Simulation summary

Task: estimate the rev-vdW-DF2 result for one Ir atom filling a single Mo vacancy 5.0 Å beneath the Si-terminated (112) facet of tetragonal-phase MoSi2.
Answer: signed vertical distance of Ir above the clean slab's top atoms -5.03 Å, off-site displacement of Ir 0.01 Å, shortest Ir–Si distance 2.61 Å, shortest Ir–Mo distance 3.15 Å, net Bader charge of Ir -1.17 e and largest shift in a host atom's position 0.21 Å